r2SCAN+rVV10 run on (110) NiCo₃Mn₄ surface in #123, 6.0 Å slab finished: work function = 4.42 eV
r2SCAN+rVV10 run on (001) PdRu₅Zr₆ surface in #71, 20.7 Å slab finished: work function = 4.22 eV
r²SCAN run on Na2CuAs in Cmcm, neutral Na vacancy, 32-atom cell finished: avg. 1NN radial relaxation around the defect (+ outward, − inward) = -0.082 Å, maximum atomic displacement in the host lattice = 0.426 Å
r²SCAN run on Ir₅Sc₄Y in #123, tantalum-for-scandium substitution (Ta_Sc) (8-fold site), substituted fraction x = 1/16 finished: substitution energy = 1.13 eV